Task: estimate the PET-MAD-S 1.6 (machine-learned potential) result for CaAg4PSb in R3m.
Answer: formation energy -0.3 eV per atom

Q: What does DFT-LDA give for orthorhombic BaAl2ZrO6 (barium aluminum zirconium oxide) in No. 44 (remark: doubtful: it includes the strain energy of another functional's geometry)?
A: The formation energy is -3.3 eV per atom.